{"formula": "polar orthorhombic Hf0.5Zr0.5O2 (space group 29) with cation-site Al at 12.5% and compensating O vacancies on 3.12% of the O sublattice", "case": "no applied stress, one SQS realization with cell contents Hf14Zr14Al4O62", "xc": "GGA-PBEsol", "remark": "not checked against measurements; a more distorted form of the stress-free polar phase is lower; uncertain, as one strain is very soft", "Hill bulk modulus [GPa]": 167, "Hill shear modulus [GPa]": 56}
{"formula": "Pca2₁ HfO2", "case": "variable-cell relaxation to zero stress", "xc": "LDA", "remark": "not checked against measurements", "Hill bulk modulus [GPa]": 239, "Hill shear modulus [GPa]": 121}
{"formula": "polar orthorhombic ZrO2 (space group 29) with cation-site Cr at 18.8% and compensating O vacancies on 4.69% of the O sublattice", "case": "no applied stress, one SQS realization with cell contents Zr26Cr6O61", "xc": "r²SCAN", "remark": "not checked against measurements; the polar phase is strongly distorted", "Hill bulk modulus [GPa]": 164, "Hill shear modulus [GPa]": 75}
{"formula": "polar orthorhombic Hf0.5Zr0.5O2 (space group 29) with cation-site Be at 3.12% and compensating O vacancies on 1.56% of the O sublattice", "case": "no applied stress, one SQS realization with cell contents Zr16Hf15BeO63", "xc": "r²SCAN", "remark": "not checked against measurements", "Hill bulk modulus [GPa]": 202, "Hill shear modulus [GPa]": 102}
{"formula": "monoclinic (P21/c) HfO2 with Al on 18.8% of the cation sites and compensating vacancies on 4.69% of the O sites", "case": "stress-free, one quasi-random Hf26Al6O61 cell", "xc": "r2SCAN+rVV10", "remark": "not checked against measurements", "Hill bulk modulus [GPa]": 191, "Hill shear modulus [GPa]": 86}
{"formula": "polar orthorhombic (Pca21) HfO2 with N on 1.56% of the anion sites and F on 1.56% of the anion sites", "case": "no external stress, supercell composition Hf32O62NF", "xc": "GGA-PBEsol", "remark": "not checked against measurements", "Hill bulk modulus [GPa]": 222, "Hill shear modulus [GPa]": 113}
{"formula": "polar orthorhombic HfO2 (space group 29) with cation-site Cd at 3.12% and compensating O vacancies on 1.56% of the O sublattice", "case": "no applied stress, one SQS realization with cell contents Hf31CdO63", "xc": "r2SCAN+rVV10", "remark": "not checked against measurements", "Hill bulk modulus [GPa]": 223, "Hill shear modulus [GPa]": 113}
{"formula": "polar orthorhombic HfO2 (space group Pca2_1) with 6.25% of the cations replaced by Al and 6.25% by Nb", "case": "no applied stress, one SQS realization with cell contents Hf28Al2Nb2O64", "xc": "r2SCAN+rVV10", "remark": "not checked against measurements", "Hill bulk modulus [GPa]": 206, "Hill shear modulus [GPa]": 110}
{"formula": "polar orthorhombic (Pca21) Hf0.5Zr0.5O2 with Sc on 6.25% of the cation sites and Ta on 6.25% of the cation sites", "case": "stress-free, one quasi-random Hf14Zr14Sc2Ta2O64 cell", "xc": "HSE", "remark": "not checked against measurements", "Hill bulk modulus [GPa]": 208, "Hill shear modulus [GPa]": 112}
{"formula": "polar orthorhombic (Pca2_1) ZrO2, Ce on 6.25% of cation sites, dopants filling adjacent cation planes in turn, planes normal to the polar phase's c axis", "case": "no external stress, supercell composition Zr30Ce2O64", "xc": "LDA", "remark": "not checked against measurements", "Hill bulk modulus [GPa]": 223, "Hill shear modulus [GPa]": 105}
{"formula": "yttrium- and cerium-doped Pca2_1 Hf0.5Zr0.5O2 with the two dopants on 12.5% and 6.25% of the cation sites respectively and 3.12% of the O sites vacant for charge compensation", "case": "no applied stress, one SQS realization with cell contents Hf13Zr13Y4Ce2O62", "xc": "GGA-PBEsol", "remark": "not checked against measurements; the polar phase is strongly distorted; a more distorted form of the stress-free polar phase is lower", "Hill bulk modulus [GPa]": 205, "Hill shear modulus [GPa]": 84}
{"formula": "monoclinic (P21/c) ZrO2 with Ca on 9.38% of the cation sites and compensating vacancies on 4.69% of the O sites", "case": "stress-free, one quasi-random Zr29Ca3O61 cell", "xc": "r2SCAN+rVV10", "remark": "not checked against measurements", "Hill bulk modulus [GPa]": 190, "Hill shear modulus [GPa]": 81}
{"formula": "polar orthorhombic (Pca21) ZrO2 with Sc on 3.12% of the cation sites and F on 1.56% of the anion sites", "case": "stress-free, one quasi-random Zr31ScO63F cell", "xc": "LDA", "remark": "not checked against measurements", "Hill bulk modulus [GPa]": 223, "Hill shear modulus [GPa]": 109}
{"formula": "HfO2:Ti (Pca2₁, Ti on 25% of cation sites)", "case": "no applied stress, one SQS realization with cell contents Hf24Ti8O64", "xc": "r2SCAN+rVV10", "remark": "not checked against measurements", "Hill bulk modulus [GPa]": 169, "Hill shear modulus [GPa]": 105}
{"formula": "polar orthorhombic Hf0.5Zr0.5O2 (space group Pca2_1) with 12.5% of the cations replaced by Ga and 12.5% by Ta", "case": "no applied stress, one SQS realization with cell contents Hf12Zr12Ga4Ta4O64", "xc": "HSE", "remark": "not checked against measurements; the polar phase is strongly distorted; uncertain, as one strain is very soft", "Hill bulk modulus [GPa]": 112, "Hill shear modulus [GPa]": 58}
{"formula": "P21/c ZrO2 with 6.25% Al on the cation sublattice, 1.56% compensating vacancies on the O sublattice and sequential dopant filling of adjacent (010) cation planes (indexed in the polar cell)", "case": "no external stress, supercell composition Zr30Al2O63", "xc": "r2SCAN+rVV10", "remark": "not checked against measurements", "Hill bulk modulus [GPa]": 176, "Hill shear modulus [GPa]": 79}
{"formula": "polar orthorhombic ZrO2 (space group Pca2_1) with 6.25% of the cations replaced by Ba and 6.25% by W", "case": "no applied stress, one SQS realization with cell contents Zr28Ba2W2O64", "xc": "LDA", "remark": "not checked against measurements; uncertain, as one strain is very soft", "Hill bulk modulus [GPa]": 199, "Hill shear modulus [GPa]": 89}
{"formula": "polar orthorhombic ZrO2 (space group 29) with cation-site Gd at 12.5% and compensating O vacancies on 3.12% of the O sublattice", "case": "no applied stress, one SQS realization with cell contents Zr28Gd4O62", "xc": "LDA", "remark": "not checked against measurements; a more distorted form of the stress-free polar phase is lower", "Hill bulk modulus [GPa]": 213, "Hill shear modulus [GPa]": 85}
{"formula": "monoclinic (P21/c) ZrO2 with Al on 6.25% of the cation sites, Gd on 6.25% of the cation sites and compensating vacancies on 3.12% of the O sites", "case": "stress-free, one quasi-random Zr28Al2Gd2O62 cell", "xc": "r2SCAN+rVV10", "remark": "not checked against measurements", "Hill bulk modulus [GPa]": 147, "Hill shear modulus [GPa]": 81}
{"formula": "polar orthorhombic ZrO2 (space group 29) with cation-site Sr at 3.12% and compensating O vacancies on 1.56% of the O sublattice", "case": "no applied stress, one SQS realization with cell contents Zr31SrO63", "xc": "GGA-PBEsol", "remark": "not checked against measurements", "Hill bulk modulus [GPa]": 198, "Hill shear modulus [GPa]": 96}
{"formula": "polar orthorhombic (Pca21) Hf0.25Zr0.75O2 with Ba on 6.25% of the cation sites and compensating vacancies on 3.12% of the O sites", "case": "stress-free, one quasi-random Zr23Hf7Ba2O62 cell", "xc": "GGA-PBEsol", "remark": "not checked against measurements", "Hill bulk modulus [GPa]": 177, "Hill shear modulus [GPa]": 90}
{"formula": "tetragonal (P42/nmc) HfO2 with Ni on 6.25% of the cation sites and compensating vacancies on 3.12% of the O sites", "case": "stress-free, one quasi-random Hf30Ni2O62 cell", "xc": "r2SCAN+rVV10", "remark": "not checked against measurements; the tetragonal cell is distorted, and is tetragonal only on average", "Hill bulk modulus [GPa]": 189, "Hill shear modulus [GPa]": 79}
{"formula": "polar orthorhombic (Pca21) Hf0.5Zr0.5O2 with Ho on 6.25% of the cation sites and compensating vacancies on 1.56% of the O sites", "case": "stress-free, one quasi-random Hf15Zr15Ho2O63 cell", "xc": "r²SCAN", "remark": "not checked against measurements", "Hill bulk modulus [GPa]": 208, "Hill shear modulus [GPa]": 103}
{"formula": "orthorhombic Pca2_1 Hf0.5Zr0.5O2 doped with Ge on 3.12% of the cation sites, with uncompensated vacancies on 3.12% of the O sites", "case": "no applied stress, one SQS realization with cell contents Zr16Hf15GeO62", "xc": "LDA", "remark": "not checked against measurements", "Hill bulk modulus [GPa]": 210, "Hill shear modulus [GPa]": 104}
{"formula": "lanthanum- and aluminum-doped Pca2_1 HfO2 with the two dopants on 3.12% and 3.12% of the cation sites respectively and 1.56% of the O sites vacant for charge compensation", "case": "no applied stress, one SQS realization with cell contents Hf30LaAlO63", "xc": "GGA-PBEsol", "remark": "not checked against measurements", "Hill bulk modulus [GPa]": 195, "Hill shear modulus [GPa]": 104}
{"formula": "cation–anion codoped Pca2₁ ZrO2 (La on 3.12% of cation sites, F on 1.56% of anion sites)", "case": "no applied stress, one SQS realization with cell contents Zr31LaO63F", "xc": "HSE", "remark": "not checked against measurements", "Hill bulk modulus [GPa]": 201, "Hill shear modulus [GPa]": 104}
{"formula": "polar orthorhombic (Pca21) ZrO2 with Se on 6.25% of the anion sites", "case": "no external stress, supercell composition Zr32O60Se4", "xc": "r²SCAN", "remark": "not checked against measurements", "Hill bulk modulus [GPa]": 178, "Hill shear modulus [GPa]": 81}
{"formula": "polar orthorhombic (Pca21) HfO2 with La on 6.25% of the cation sites and Mo on 3.12% of the cation sites", "case": "stress-free, one quasi-random Hf29La2MoO64 cell", "xc": "GGA-PBEsol", "remark": "not checked against measurements", "Hill bulk modulus [GPa]": 198, "Hill shear modulus [GPa]": 100}
{"formula": "ZrO2 (tetragonal, P42/nmc) with [Al] = 12.5% of cation sites, compensating [V_O] = 3.12% of O sites and the dopants filling consecutive cation planes normal to the FE-phase b axis one by one", "case": "no external stress, supercell composition Zr28Al4O62", "xc": "r2SCAN+rVV10", "remark": "not checked against measurements", "Hill bulk modulus [GPa]": 211, "Hill shear modulus [GPa]": 77}
{"formula": "ZrO2:La,Nb (6.25 and 6.25 cat%, respectively) in the monoclinic P21/c phase", "case": "no applied stress, one SQS realization with cell contents Zr28La2Nb2O64", "xc": "r2SCAN+rVV10", "remark": "not checked against measurements", "Hill bulk modulus [GPa]": 142, "Hill shear modulus [GPa]": 84}
{"formula": "monoclinic HfO2, space group P21/c, doped with beryllium (9.38% of cation sites) and containing 4.69% compensating oxygen vacancies", "case": "no applied stress, one SQS realization with cell contents Hf29Be3O61", "xc": "r2SCAN+rVV10", "remark": "not checked against measurements", "Hill bulk modulus [GPa]": 183, "Hill shear modulus [GPa]": 89}
{"formula": "polar orthorhombic ZrO2 (space group Pca2_1) with 6.25% of the cations replaced by Y and 6.25% by Ta", "case": "no applied stress, one SQS realization with cell contents Zr28Y2Ta2O64", "xc": "GGA-PBEsol", "remark": "not checked against measurements", "Hill bulk modulus [GPa]": 204, "Hill shear modulus [GPa]": 101}